First-principles data

According to PET-OMat-S (machine-learned potential), the (1 1 0) surface plane of Co3Mn (space group P4/mmm) (3.9 Å thick film) has a surface energy σ of 2.26 J/m2. According to DFT-r2SCAN, the (0 0 1) surface plane of GaScO3 (space group Pnma) (10.0 Å thick film) has an avg. NN distance rNN of 1.975 Å, a slab thickness between the outermost nuclei of 9.139 Å and a minimum atomic pair distance r_min of 1.915 Å.